compound, symmetry, functional, λe-ph
orthorhombic Zr3GeO, Cmcm, linear response in r²SCAN, 0.34
orthorhombic DyAuIn2, Cmcm, linear response in r²SCAN, 0.45
Y3MgN, Pm-3m, linear response in r²SCAN, 0.32
rhombohedral La2RhZn16, R3m, linear response in r²SCAN, 0.513